Computed values

At the r2SCAN+rVV10 level, ZrNbMoS₅ (P1̄) shows a heat of formation of -1.3 eV per atom.

At the r²SCAN level, SbB₂O₂F₅ (P1̄) shows a heat of formation of -2.6 eV per atom.

According to r2SCAN+rVV10, GeV₃OS₄ (P2) has a heat of formation of -1.1 eV per atom.

At the r2SCAN+U level, FeRhO₃ (R3m) shows a heat of formation of -1.3 eV per atom.

At the r²SCAN level, K₃Cu₂F₉ (R3̄c) shows a heat of formation of -2.3 eV per atom.

At the r²SCAN level, MgIn₂Ga (I4/mcm) shows a heat of formation of -0.1 eV per atom.

At the r2SCAN+rVV10 level, La2TiWS6 (P21/m) shows a heat of formation of -1.8 eV per atom.

At the r2SCAN+rVV10 level, In₂Hf₂(Se₂)(P₂Se₆)Se₄ (C2/m) shows a heat of formation of -0.7 eV per atom.